## SiC (Cm), (010) surface, 7.4 Å film
DFT (LDA) results
work function: 5.15 eV
lab value: SiC (phase not stated): work function 4.4 eV

## Ba4PtO6 (R-3c), In substituting for Pt, 1 in 4
DFT-PBEsol results
substitution energy: -1.29 eV

## NbMo2 (Fd-3m)
rSCAN results
remark: doubtful: it includes the strain energy of another functional's geometry
formation energy: 0.09 eV per atom

## (010)-oriented Ag4CuIn surface (Amm2), 8.8 Å slab
DFT-HSE06 results
remark: doubtful: it includes the strain energy of another functional's geometry
surface energy: 0.82 J/m²

## Ti3NbPt12 (P4/mmm), neutral Ti vacancy (site 1 of 2), 32-atom cell, from the pure elements
DFT-r2SCAN results
formation energy: 2.67 eV

## PdAgZn2 (Fm-3m)
MACE-MPA-0 (machine-learned potential) results
shear modulus (Hill average): 24.34 GPa
Young's modulus (Hill average): 67.87 GPa
elastic constant C11: 113.3 GPa
elastic constant C12: 103.6 GPa
elastic constant C44: 59.89 GPa
Poisson's ratio (Hill average): 0.394

## Sr3InO (Pm-3m), neutral point defect Vac_Sr, 40-atom cell, chemical potentials of the pure elements
DFT-HSE06 results
remark: doubtful: it includes the strain energy of another functional's geometry
formation energy: 1.82 eV

## NiSe (P-3m1), freestanding sheet, 1-layer
DFT (LDA) results
work function: 4.71 eV